We ran r²SCAN on Ni2RhSc3 in P4/mmm and found that its ρλ product along [001] is 8.520 10⁻¹⁶ Ω m².
We ran r²SCAN on Ni2YP2 in P-3m1 and found that its ρλ product along [001] is 12.84 10⁻¹⁶ Ω m².
When MoTaSi2As2 in P4mm is calculated with r²SCAN, the ρλ product along [001] is 29.11 10⁻¹⁶ Ω m².
When Mo2TiTa3 in P4/mmm is calculated with r²SCAN, the ρλ product along [001] is 17.69 10⁻¹⁶ Ω m².
When AlGaIn2Ca in I-4m2 is calculated with r²SCAN, the ρλ product along [001] is 64.99 10⁻¹⁶ Ω m².
When Pd2In in R3m is calculated with r²SCAN, the ρλ product along [001] is 12.11 10⁻¹⁶ Ω m².
When ordered HfGa0.5Al1.5 in R-3m is calculated with r²SCAN, the ρλ product along [001] is 41.64 10⁻¹⁶ Ω m².
We ran r²SCAN on SnScO2 in R-3m (at the lattice parameters of InSnO2) and found that its ρλ product along [001] is 528.8 10⁻¹⁶ Ω m².
When CuPtSr2As2 in P-6m2 is calculated with r²SCAN, the ρλ product along [001] is 282.4 10⁻¹⁶ Ω m².
When CuZrHf2N in P4/mmm is calculated with r²SCAN, the ρλ product along [001] is 14.40 10⁻¹⁶ Ω m².
When RhMo2V3 in P4/mmm (at the lattice parameters of Ta3Mo2Rh) is calculated with GGA-PBEsol, the ρλ product along [001] is 18.55 10⁻¹⁶ Ω m².
When GaIn2La3 in P-3m1 is calculated with r²SCAN, the ρλ product along [001] is 29.90 10⁻¹⁶ Ω m².